Calculated properties

orthorhombic BeZnPb2As4 [Ama2]
functional: HSE06 hybrid DFT
remark: doubtful: it includes the strain energy of another functional's geometry
relative energy vs. I-42m ordering: 17.55 meV/atom

Cu2HgSnTe4 [Aem2]
functional: DFT (PBEsol)
relative energy vs. I-42m ordering: 8.729 meV/atom

Zn2CuGaSe4 [Amm2]
functional: r²SCAN-L
remark: doubtful: it includes the strain energy of another functional's geometry
relative energy vs. I-42m ordering: 41.82 meV/atom

K2HgSiTe4 [P42/mcm], P-42m order with 0% unlike pairs
functional: r2SCAN meta-GGA
relative energy vs. I-42m ordering: 78.69 meV/atom

orthorhombic BeHgGe2As4 [Ama2]
functional: r2SCAN meta-GGA
relative energy vs. I-42m ordering: 5.396 meV/atom

HfTiTl4Al6 [Amm2]
functional: rMS-RPBEl
remark: doubtful: it includes the strain energy of another functional's geometry
relative energy vs. I-42m ordering: -0.728 meV/atom

triclinic NaHg2GaS4 [P1]
functional: HSE12s
remark: doubtful: it includes the strain energy of another functional's geometry
relative energy vs. I-42m ordering: 27.06 meV/atom

monoclinic Ni3GeS4 [Pc]
functional: DFT-LDA
remark: doubtful: it includes the strain energy of another functional's geometry
relative energy vs. I-42m ordering: 24.01 meV/atom

orthorhombic MgGa2SiAs4 [Ama2]
functional: PET-OMAD-S (machine-learned potential)
relative energy vs. I-42m ordering: 36.95 meV/atom

NaMg2InSe4 [C2]
functional: r2SCAN meta-GGA
relative energy vs. I-42m ordering: 10.66 meV/atom

orthorhombic MgLi2SiS4 [Ama2]
functional: vdW-DF3-opt1
remark: doubtful: it includes the strain energy of another functional's geometry
relative energy vs. I-42m ordering: 187.6 meV/atom

MgHg3Se4 [Pmm2]
functional: DFT-LDA
remark: doubtful: it includes the strain energy of another functional's geometry
relative energy vs. I-42m ordering: -2.672 meV/atom

orthorhombic Ca2CdZnSe4 [Amm2]
functional: HSE06 hybrid DFT
remark: doubtful: it includes the strain energy of another functional's geometry
relative energy vs. I-42m ordering: 8.955 meV/atom

orthorhombic Li2HgSiSe4 [Ama2]
functional: rev-vdW-DF2
remark: doubtful: it includes the strain energy of another functional's geometry
relative energy vs. I-42m ordering: 6.786 meV/atom

orthorhombic YLu3Cu4C4 [Cmmm]
functional: HISS
remark: doubtful: it includes the strain energy of another functional's geometry
relative energy vs. I-42m ordering: 1.443 meV/atom

orthorhombic Cu2ZnSiTe4 [Aem2]
functional: PBE0
remark: doubtful: it includes the strain energy of another functional's geometry
relative energy vs. I-42m ordering: 4.965 meV/atom